1. tungstenite (tungsten(IV) sulfide) in No. 194: HSE06 hybrid DFT computed bandgap energy 1.58 eV [experimental value: band gap 1.4 eV (bulk, indirect)]
2. Mo$_{4}$SSe$_{3}$Te$_{4}$ in No. 156, ε$_{biax}$ = -0.8% in the (0001) plane: PBE+D3(BJ) strain energy E$_{s}$ 1.968 meV atom⁻¹, mean in-plane normal stress in the tension-positive convention -1.646 GPa
3. VLi$_{2}$Se$_{2}$ in No. 42, ε$_{biax}$ = -1% in the (001) plane: DFT (PBEsol) a-axis lattice constant 8.065 Å, b-axis lattice constant 8.338 Å, unit-cell edge length c 11.87 Å, density ρ 3.709 g/cm3, mean NN distance 2.503 Å, minimum first-shell distance around V 2.478 Å
4. Pb$_{2}$SiN$_{2}$Cl$_{2}$ in No. 12, at 6 GPa: rVV10 a-axis lattice constant 11.23 Å, b-axis lattice constant 3.663 Å, unit-cell edge length c 6.417 Å, density ρ 6.840 g/cm3, mean NN distance 2.140 Å, minimum first-shell distance around N 1.668 Å